thermal-mode ALD Ru on Ru(0001) (precursor: RuCl4, co-reactant: Si2H6), doses: 10 Pa for 2 s then 100 Pa for 10 s, with 5 s purges
functional: a mean-field microkinetic model on rev-vdW-DF2 (worse than guessing on published processes)
remark: this model missed its lab check; some by-products' volatility is assumed; rests on which adsorbates are assumed to crowd each other; the film may be impure; by-products leave only because the model's crowding weakens their binding
lowest temperature of the ALD window (scanned from 50 to 400 °C): 225 °C
highest temperature of the ALD window (scanned from 50 to 400 °C): 325 °C